Compound, Symmetry, System, Theory, Remark, Result, measured
monoclinic Ta₂NbCN₂, Pm, -, rVV10, -, density of states within about 0.2 eV of the Fermi level 0.229 states/eV per atom, -
GeSc₂Se₄, -, "sheet, isotropic in-plane strain of +0.75%", HSE, doubtful, electron affinity 4.67 eV, -
Sn₃GeS₈, -, sheet, GGA-PBE, -, electron affinity 5.80 eV, -
Sn3Si3C4Ge2, P3m1, -1% uniaxial strain along [1-100], vdW-DF-cx, -, density of states within about 0.4 eV of the Fermi level 0.149 states/eV per atom, -
monoclinic MnCuB₈, C2/m, -, PET-OMat-S (machine-learned potential), -, lowest optical phonon at the zone centre (negative if imaginary) 122.5 cm⁻¹, -
Ni, -, -, LDA, -, density of states within about 0.2 eV of the Fermi level 1.733 states/eV per atom; mean Fermi velocity 2.755 10⁵ m/s; spin polarisation near the Fermi level -78.61 %; largest spin moment on one atom 0.593 μB; shear modulus (Hill average) 118.8 GPa; Young's modulus (Hill average) 310.1 GPa, "ordered moment 0.6 μB (fcc, for Ni, 0 K, neutron diffraction), shear modulus 73 GPa (approximate, depends on sample preparation), Young's modulus 200 GPa (annealed)"
hexagonal Rb₄CuPBr₃, P6̄m2, pressurized to 2 GPa, GGA-PBE, -, lattice constant a 9.580 Å; lattice constant c 4.210 Å; density 3.355 g/cm³; mean distance to the nearest neighbour 3.025 Å; shortest distance from Cu to its first shell of neighbours 2.105 Å; longest distance from Cu to its first shell of neighbours 2.105 Å, -
monoclinic HfTa₄C₅, C2/m, -, PET-OMAD-S (machine-learned potential), -, energy of formation -0.78 eV/atom, -